{"formula": "lithium zinc arsenide", "sg": "P4/nmm, No. 129", "xc": "the relaxation of a second structure type (r2SCAN)", "DFT band gap in the half-Heusler structure [eV]": 1.22}
{"formula": "NaZnAs", "sg": "P4/nmm", "xc": "the relaxation of a second structure type (r2SCAN)", "DFT band gap in the half-Heusler structure [eV]": 0.35}
{"formula": "NaCaAs", "sg": "P4/nmm", "xc": "the relaxation of a second structure type (r2SCAN)", "DFT band gap in the half-Heusler structure [eV]": 2.14}